Within ωB97X-D3(BJ), gaseous TiCpH (name: (cyclopentadienyl)hydridotitanium) is found to have a charge on the Ti atom from Hirshfeld population analysis (HPA) of 0.34 e, a Hirshfeld fragment charge of Cp of -0.11 e, a Hirshfeld charge q of the H atom bonded only to the central Ti of -0.24 e, a Hirshfeld spin population on the Ti atom of 1.83, a sum of Hirshfeld atomic spin populations over the Cp ligand of 0.17 and a Hirshfeld spin population on the terminal H atom bonded to the central Ti of 0.00.

Within r²SCAN+rVV10, the reaction Si-H* + SiH3Cl → Si-SiH2Cl* + H2 on Si(100)-(2×1), with one H on each dimer atom (1.18 nm² cell) is found to have a H-H separation at the saddle point (bond formed in the reaction) of 1.09 Å, a Si-Si separation at the saddle point (bond formed in the reaction) of 2.51 Å, a Si-H interatomic distance at the TS geometry (shorter of two bonds broken in the reaction) of 1.63 Å, a longer of the two scissile Si–H bond lengths in the TS geometry of 1.83 Å and a lower bound on the imaginary frequency of the transition state of 1038 1/cm.

N on O's site in amorphous InGaZnO4 of low density (4.75 g/cm³) (at an O site originally bonded to Ga at 1.82 Å, In at 2.07 Å, In at 2.17 Å) was studied in HSE06 (relaxed in HSE06) (remark: a learned potential made the glass; not checked against measurements, and a related check on crystals missed; one site in one model), where its incorporation energy of ½N2 into the O vacancy (initial charge 0, final charge -1, Fermi energy at the CBM, negative if exothermic) equals 0.88 eV and its incorporation energy of ½N2 into the O vacancy (initial charge +2, final charge -1, Fermi energy at the CBM, negative if exothermic) equals -1.16 eV.

The reaction N-H* + Ru(tmm)(CO)3 → N-Ru(CO)3(tmm·H)* (Ru(tmm)(CO)3 = tricarbonyl(trimethylenemethane)ruthenium) at a full inhibitor layer of dichlorodimethylsilane (bound by SiMe2Cl2 + H* → SiC2H6Cl* + HCl; 2.6 per nm²), less one molecule per cell, on amorphous Si3N4 with 4.3 NH2 and 4.3 NH per nm² (1.16 nm² cell) was studied in optB88-vdW//r²SCAN+rVV10 (remark: not checked against measurements; its edge-sharing tetrahedra may be unusually reactive; one patch of a glass that a learned potential made; the slab has a lower form), where its final-state energy with products adsorbed, relative to reactants at infinite separation equals -0.15 eV.